Calculated properties

Compound; Space group; System; Method; Result
YGe2TaO8; I-4; neutral Li interstitial, 24-atom cell; vdW-DF2; "total magnetic moment per cell 0.999 μ_B; largest local spin magnetic moment μ_spin 0.340 μ_B"
Co2NiCu3Al6; Cm, No. 8; -; PBEsol; "a 8.177 angstrom; b lattice parameter 5.763 angstrom; c lattice constant 6.486 angstrom"